First-principles data

CaBiS2Br [C2/m, #12], biaxially strained by +2% in the (010) plane by DFT-PBEsol => cell volume per atom 27.3 A^3/atom
BaY3Al8 [P3m1, #156] by DFT-PBEsol => cell volume per atom 20.9 A^3/atom